DFT results

Si-doped GaSb (F-43m, 5.5×10²⁰ cm⁻³, 3.12% of Ga sites substituted), periodic array of neutral dopants, at the undoped r2SCAN+rVV10 lattice, no spin-orbit coupling; TASK on r²SCAN geometries (remark: the same calculation in HSE06 missed its lab check); rise of the absorption edge (undoped host with as many electrons in rigid bands): 0.606 eV; optical effective mass (undoped host with as many electrons in rigid bands): 0.176 m_e; unscreened plasma energy (undoped host with as many electrons in rigid bands): 2.08 eV